Simulation summary

[PBEsol] monoclinic Al7Ag4 in C2/m, no. 12: minimum optical phonon frequency ω_min at the Γ point (imaginary modes negative) = 62.60 1/cm
[PET-OMat-S (machine-learned potential)] Y4Au3Zn in P4/mmm, (110) surface, 12.6 Å film: surface energy = 0.9 J m⁻²
[r2SCAN] triclinic In4Na4As3P in P1, no. 1: calculated energy band gap = 0.6 eV
[r2SCAN] monoclinic Sn3Si13 in Cm, no. 8: length of lattice vector a = 26.13 Å, length of lattice vector b = 3.992 Å, unit-cell edge length c = 6.930 Å
[PBEsol] MoRuGe in P-6m2, (11-20) surface, 6.3 Å film: density of states N(E) averaged over approximately EF ± 0.2 eV = 0.907 states/eV per atom
[r2SCAN] Mg2Cd3Se2Te3 in Imm2, (010) surface, 4.5 Å film: surface energy = 0.3 J m⁻²
[HSEsol] orthorhombic Nb8As3P5 in Cmm2, no. 35: density of states N(E) averaged over approximately EF ± 0.4 eV = 0.159 states/eV per atom
[PBEsol] BaRh3B2 in P6/mmm, Au substituting for Rh, 1 in 18: density of states N(E) averaged over approximately EF ± 0.4 eV = 0.357 states/eV per atom